DFT results

hexagonal GST was studied in r2SCAN+D4, where its net spin moment equals 0.00 Bohr magnetons per atom. Sc2RbB2O2 [P-3m1, No. 164] was studied in r2SCAN meta-GGA, where its net spin moment equals 0.00 Bohr magnetons per atom. Al2Ti2N [R-3m, No. 166] was studied in r2SCAN meta-GGA, where its net spin moment equals 0.00 Bohr magnetons per atom. Cu8Mo3O20S [Pm, No. 6] was studied in HSE06 hybrid DFT, where its net spin moment equals 0.12 Bohr magnetons per atom. Within GGA-PBEsol, PbIr8ThSr2Ge6Si2 [P4/mmm, No. 123] is found to have a net spin moment of 0.00 Bohr magnetons per atom. Eu2B2O5 [P-1, No. 2] was studied in r2SCAN meta-GGA (remark: the magnetic order is undecided), where its net spin moment equals 1.56 Bohr magnetons per atom. Within r2SCAN+U, VLiO2 [C2/m, No. 12] is found to have a net spin moment of 0.00 Bohr magnetons per atom. Within r2SCAN meta-GGA, tetragonal indium monotelluride [I4/mcm, No. 140] is found to have a net spin moment of 0.00 Bohr magnetons per atom. V2Y2CaSi3O12 [I41/acd, No. 142] was studied in r2SCAN meta-GGA, where its net spin moment equals 0.00 Bohr magnetons per atom. Within r2SCAN meta-GGA, Sn4Cu4Hf3 [P-43m, No. 215] is found to have a net spin moment of 0.00 Bohr magnetons per atom. Within r2SCAN meta-GGA, Ti3O2N2 [R-3m, No. 166] is found to have a net spin moment of 0.00 Bohr magnetons per atom. Hf3Tl2C2 [P-3m1] was studied in r2SCAN meta-GGA, where its net spin moment equals 0.00 Bohr magnetons per atom. In8Sc7LaF48 [R-3, No. 148] was studied in r2SCAN0, where its net spin moment equals 0.00 Bohr magnetons per atom. Within r2SCAN meta-GGA, Mg3VRh4 [Im-3m] is found to have a net spin moment of 0.00 Bohr magnetons per atom. Within r2SCAN+rVV10, CdZnBe3S5 [P1] is found to have a net spin moment of 0.00 Bohr magnetons per atom. Within HSE06 hybrid DFT, SnBa2Te3 [P21/c, No. 14] is found to have a net spin moment of 0.00 Bohr magnetons per atom. Within HSE06+D3, copper(I) sulfide (Cu2S) [P63/mmc, No. 194] is found to have a net spin moment of 0.00 Bohr magnetons per atom. strontium nitride fluoride (Sr2NF) [Pnma, No. 62] was studied in r2SCAN meta-GGA, where its net spin moment equals 0.00 Bohr magnetons per atom. Zn24Se6S17 [Pm, No. 6] was studied in r2SCANh, where its net spin moment equals 0.00 Bohr magnetons per atom. Within HSE06 hybrid DFT, SrCa3Ga4Al2O14 [Cm, No. 8] is found to have a net spin moment of 0.00 Bohr magnetons per atom. Within r2SCAN meta-GGA, Ir5FeMg2B2 [P4/mbm, No. 127] is found to have a net spin moment of 0.00 Bohr magnetons per atom. Within r2SCAN meta-GGA, Sc3AsS3 [I4132, No. 214] is found to have a net spin moment of 0.00 Bohr magnetons per atom. BaSr3Be4F16 [P-4] was studied in r2SCAN meta-GGA, where its net spin moment equals 0.00 Bohr magnetons per atom. NbTaNa2Te4 [Pmmn, No. 59] was studied in r2SCAN+rVV10, where its net spin moment equals 0.00 Bohr magnetons per atom.